formula; symmetry; case; functional; remark; result; lab value
MgNiCuZn; F-43m; at 7.5 GPa; DFT-PBEsol; -; softest optical mode frequency at q = 0 (negative if unstable) 161.2 cm-1; -
AgGaCl₃Br; P1, no. 1; uniaxially strained by +2% along [100], zero transverse strain; HISS; -; softest optical mode frequency at q = 0 (negative if unstable) 23.46 cm-1; -
Zr-Zn-In compound ZrZnIn₂; P4/mmm, no. 123; -; PET-OMat-S (machine-learned potential); -; volume per atom 20 A^3/atom; -
ordered Cd₀.₅Zn₀.₅S₀.₇₅Se₀.₂₅; Pmm2, no. 25; -; LMBJ; -; theoretical lowest direct bandgap 2.621 eV; -
MnPd2Sn; Fm-3m; -; DFT-r2SCAN; -; softest optical mode frequency at q = 0 (negative if unstable) 103.3 cm-1; -
Sc₂SbSe; R3̄m, no. 166; -; PET-OMat-S (machine-learned potential); -; "arithmetic mean of the Voigt and Reuss shear moduli 37.28 GPa; isotropic Young's modulus in the Voigt–Reuss–Hill (VRH) scheme 95.57 GPa; elastic constant C11 117.3 GPa; elastic constant C12 41.01 GPa; elastic constant C13 58.57 GPa; elastic constant C33 106.5 GPa"; -
barium calcium fluoride BaCa₂F₆; Immm, no. 71; -; r2SCAN+rVV10; -; ΔEf -4.2 eV per atom; -
Hf-Rh-Ag-Au compound Hf₈Rh₂AgAu; I4/mmm, no. 139; -2% (110) biaxial strain; DFT-r2SCAN; -; volume per atom 19 A^3/atom; -
Hf-Zn compound Hf₅Zn; P6̄2m, no. 189; -; optB86b-vdW; -; ΔEf 0.0 eV per atom; -
BaBi2Se4; R-3m; -; AFQMC; -; atomisation energy per atom 3.408 eV per atom; -
ordered Ba₂SeBr₀.₅Cl₁.₅; Cm, no. 8; -; DFT-PBEsol; -; volume per atom 34 A^3/atom; -
Sc-Pd-Zn-Ga compound ScPd₄ZnGa₂; P4/mmm, no. 123; -; MACE-MPA-0 (machine-learned potential); doubtful: it relaxed to a cell whose proportions differ from the given one's by over 8%; "elastic constant C44 53.01 GPa; Poisson's ratio (Voigt–Reuss–Hill average) 0.403; polycrystalline longitudinal sound velocity 4.284 km/s; transverse elastic wave velocity in the polycrystal 1.725 km/s; ΘD (elastic) 233.2 K"; -
K4InI3Br2; C2/m; -; DFT-HSE06; -; theoretical band gap 3.4 eV; -
SiP; R3̄m, no. 166; -; rev-vdW-DF2; -; ΔEf -0.1 eV per atom; SiP (Cmc21): formation enthalpy = -62 kJ/mol (298 K, relative to white phosphorus)
Co-Au-Cu-Sn compound CoAu₂CuSn₂; Immm, no. 71; under uniaxial strain of +0.75% in the [100] direction; DFT-PBEsol; not the ground state; "longest Sn–neighbour distance in the first coordination sphere 2.860 Å; average lateral strain -0.260 %"; -
Pd-Ag-Zn compound PdAgZn; I4mm, no. 107; -; HSE12s; doubtful: it relaxed to a cell whose proportions differ from the given one's by over 8%; "mean density of states in a window of roughly ±0.2 eV centred on EF 0.289 states/eV per atom; mean Fermi speed 9.817 10⁵ m/s; arithmetic mean of the Voigt and Reuss shear moduli 29.46 GPa; isotropic Young's modulus in the Voigt–Reuss–Hill (VRH) scheme 80.77 GPa; elastic constant C11 117.1 GPa; elastic constant C12 96.10 GPa"; -